Simulation summary

Pd8Te(110) surface (I4/mmm), 11.7 Å thick layer by r²SCAN+SOC (remark: doubtful: it includes the strain energy of another functional's geometry) -> surface energy 1.7 J/m^2
Cd4HgS4Se (P1), Sb substituting for S (site 4 of 4), 1 in 16 by r²SCAN+D3(BJ)-ATM (remark: doubtful: the moment doesn't fit the electron count, so bands are partly filled on this k-mesh) -> net spin magnetic moment per cell 0.673 μ_B, maximum site-projected spin moment 0.161 μ_B